Simulation summary

formula, space group, case, theory, theoretical band gap E_g [eV]
intermetallic CoAg(110) surface, P4/nmm, t_film = 5.8 Å, DFT (PBEsol), 0.0
magnesium tin sulfide Mg2SnS3, Immm, "(010) face, t_film = 8.2 Å", DFT (r2SCAN), 1.3